DFT results

| Crystal | Symmetry | System | Theory | Remark | Ballistic conductance normalised by that of the bare film for the same transport direction |
|---|---|---|---|---|---|
| Al3Sc | Pm-3m, cubic | freestanding 0.71-nm-thick (111)-oriented thin film, slab of 3 atomic layers, ordered O adlayer (3.5 atoms/nm²) on the top surface, 300 K, transport along [1-21] | r²SCAN | not checked against measurements; for the clean film: very sensitive to the Fermi level | 1.04 |